DFT results

We ran r²SCAN on Ta at the coincidence interface of Cu(111) with Si-terminated 3C-SiC(111) (one solute atom per 0.72 nm², matched at 13:9 surface cells, rotated by 13.9°, SiC strained by -1.4% and -1.4%) (remark: not checked against measurements; an idealized interface, with no sites tried inside the SiC; the conductor would break within itself first) and found that its ΔE_seg^s, bulk Cu substitutional site → Cu fracture surface (negative if segregation is favored) is -0.27 eV.

We ran r²SCAN on a Ga atom (bonded to 5 O; 3.48 Å from the defect) at interstitial H (charge -1; as a hydroxyl; nearest metals Ga at 2.4 Å, Zn at 2.6 Å, Zn at 2.6 Å, In at 2.8 Å and Ga at 2.9 Å) in In-Ga-Zn oxide (amorphous, 2:2:1 metal atomic ratio) (remark: not checked against measurements; a learned potential made the glass; it may ionize in a larger cell; metals trap two of the electrons, and in HSE06 such forms are almost never as stable as charge +1; without the cell's charged background, about 0.2 eV higher per unit of positive charge; with the core hole its sign may differ) and found that its initial-state chemical shift of the Ga 1s binding energy from its mean in the defect-free film is -0.40 eV and its initial-state Ga 1s core-level binding energy shift relative to the same atom in the defect-free structure is -0.04 eV.

When the point defect B_Si in 3C-carborundum in F-43m (lowest-energy structure taken separately for each charge) is calculated with DD-r2SCAN (remark: not checked against measurements), the one third of the trace of the isotropic elastic dipole tensor, Tr(P)/3, in the -1 charge state with the Fermi energy at the valence-band edge (positive if the defect expands the lattice) is -8.7 eV.

We ran HSE06 on Ga on Si's site next to P on Si's site in alpha-quartz SiO2 in P3221 (charge -1, spin 1/2, about C1 symmetry, nucleus: O with 1 P at 1.54 Å and 1 Ga at 1.83 Å, 1.54 Å from the atom with the most spin) (remark: this charge is never the stable one) and found that its ¹⁷O A_iso is -16.5 MHz, its A_dip(¹⁷O) (A∥ = A_iso + 2A_dip) is -6.46 MHz, its ¹⁷O quadrupole coupling constant is -7.17 MHz, its nuclear quadrupole coupling asymmetry η is 0.47, its spin-up minus spin-down electron count in the atom's Voronoi cell is 0.036 electrons and its spin-up minus spin-down s occupation in the atom's PAW sphere is 0.002 electrons.

When the gas-phase ion-pair formation e⁻ + nBu → C2H5⁻ + C2H4⁺ + e⁻ (parent molecule: butyl radical) is calculated with r2SCAN-D4//ωB97X-D3(BJ) (remark: not checked against measurements), the 0 K thermochemical limit for the reaction is 11.59 eV.

We ran harmonic transition-state theory on rev-vdW-DF2 on the reaction Mo((CH3)3CN)2(HN(CH3)2)(N(CH3)2)(NH)* → Mo((CH3)3CN)2(N(CH3)2)(NH)* + HN(CH3)2* on Mo/N-terminated β-Mo2N(001) (remark: this method missed its lab check on barriers) and found that its log₁₀ of the forward rate constant k_f (s⁻¹) at 200 °C is 12.3, its log₁₀ of the forward rate constant k_f (s⁻¹) at 300 °C is 12.5 and its log₁₀ of the forward rate constant k_f (s⁻¹) at 400 °C is 12.6.

We ran r²SCAN on interstitial oxygen in amorphous indium gallium oxide (In:Ga = 1:2) (-1 charge state, O coordinated to one Ga at 1.96 Å and two In at 2.12 and 2.17 Å) (remark: a learned potential made the glass) and found that its Bader charge q_Bader of that O is -1.04 e.

We ran r²SCAN on a Ga atom (bonded to 4 O; to 5 O without the defect; 2.51 Å from the defect) at an O vacancy holding one H (charge -1; as H on metal; the missing O was bonded to 3 In and 1 Ga; nearest metals In at 1.7 Å, Ga at 2.2 Å, In at 2.2 Å, Ga at 2.5 Å and Ga at 3.5 Å) in amorphous In-Ga oxide (In:Ga = 2:1) (remark: not checked against measurements; a learned potential made the glass; metals trap two of the electrons, and in HSE06 such forms are almost never as stable as charge +1; without the cell's charged background, about 0.2 eV higher per unit of positive charge; with the core hole its sign may differ) and found that its initial-state chemical shift of the Ga 1s binding energy from its mean in the defect-free film is 0.37 eV and its initial-state Ga 1s core-level binding energy shift relative to the same atom in the defect-free structure is 0.58 eV.

We ran r2SCAN on PBEsol geometries on amorphous Al2Sc (melt-quenched) (remark: a learned potential made the glass) and found that its D(E_F) is 0.59 states/(eV atom) and its energy above the Fd-3m crystal is 0.240 eV/atom.

We ran LDA on layered hexagonal (held flat) GaN with La on 8.33% of the cation sites (clamped to the wurtzite phase's (0001) plane at 0% biaxial strain, one quasi-random Ga44La4N48 cell) (remark: not checked against measurements) and found that its energy relative to the wurtzite film is 506.9 meV per formula unit.

We ran scalar-relativistic r2SCAN on an isolated pair of neutral Mg atoms (lowest electronic state found) and found that its energy of the next electron configuration found above the lowest at 0.1 Å separation is 0.69 eV, its energy of the next electron configuration found above the lowest at 0.6 Å separation is 0.55 eV, its energy of the next electron configuration found above the lowest at 0.8 Å separation is 0.58 eV, its energy of the next electron configuration found above the lowest at 0.9 Å separation is 0.34 eV, its energy of the next electron configuration found above the lowest at 1 Å separation is 0.22 eV and its energy of the next electron configuration found above the lowest at 1.1 Å separation is 0.15 eV.

We ran r2SCAN ΔSCF on r2SCAN+rVV10 geometries on a C atom (bonded to 2 H, C and S) of intact adsorbed BuSH on bare (001) surface of C54-TiSi2 (surface coverage 0.64 nm⁻²) (remark: its lab check passed, but had no case like this; the thin slab distorts; the surface is metastable, as it has a lower form) and found that its C 1s binding energy (referenced to the Fermi level, calibrated to one measured line) is 285.75 eV.

We ran r2SCAN molecular dynamics on one impact of a neutral 25 eV Ar atom on (2×1)-reconstructed silicon (100) surface with one hydrogen atom bonded to each dimer atom (incident along the normal, aimed at a point 0.1 Å from the middle of the widest gap between the top atoms, on a line that passes 1.91 Å from Si 1.2 Å below the top and 0.15 Å from Si 2.5 Å below the top, slab at 0 K, depths below the host's highest atom, negative above it) (remark: one trajectory, not a mean) and found that its E_k(projectile) at t = 39.9 fs is 6.29 eV, its E_k(projectile) at t = 41.8 fs is 3.87 eV, its E_k(projectile) at t = 166.4 fs is 0.07 eV, its E_k(projectile) at t = 291.8 fs is 0.12 eV, its E_k(projectile) at t = 417.2 fs is 0.01 eV and its E_k(projectile) at t = 542.6 fs is 0.01 eV.

When Ru(10-11) with adsorbed NH3 is calculated with rev-vdW-DF2, the d(N_ads–Ru_surf), shortest is 2.19 Å and the intramolecular N–H bond length of the adsorbed species is 1.02 Å.

We ran PBE0-D3(BJ)//ωB97X-D3(BJ) on the reactant complex of the gas-phase reaction Ru(chd)(CO)2 + Si(OH)(OSiH3)3 → RuH(OSi(OSiH3)3)(chd)(CO)2 (singlet; second reactant: a molecular model of a lone silanol; surface modeled: silica; chd: 1,3-cyclohexadiene) (remark: not checked against measurements) and found that its ΔH_298 with respect to the isolated reactants is -131.8 kJ mol⁻¹.

When an In atom (with a share of the trapped electrons; neighbours O at 2.15, 2.16, 2.21, 2.34 and 2.50 Å; nearest metal In at 3.04 Å; 3.4 Å from the defect) at an O vacancy holding one H (charge -1; as H on metal; the missing O was bonded to 1 In, 1 Ga and 1 Zn; nearest metals Ga at 1.8 Å, Zn at 2.1 Å, In at 2.3 Å, Zn at 2.9 Å and Zn at 3.2 Å) in low-density non-crystalline InGaZnO4 (mass density 5.24 g/cm³) is calculated with LAK on r2SCAN geometries (remark: such values missed their lab check, which had only other elements; a learned potential made the glass; it may ionize in a larger cell; metals trap two of the electrons, and in HSE06 such forms are almost never as stable as charge +1; the sign means little, as η is near 1), the indium-115 quadrupolar coupling C_Q is 159 MHz and the asymmetry parameter of the nuclear quadrupole interaction is 0.88.